Simulation summary

r²SCAN run on YFe4As12 (yttrium iron arsenide) (space group Im-3, No. 204) finished: plasma frequency = 1.31 eV, rms band velocity at the Fermi level = 1.98 ×10⁵ m/s, figure of merit ρ0λ = 64.2 ×10⁻¹⁶ Ω m², transport spin polarization = -63 %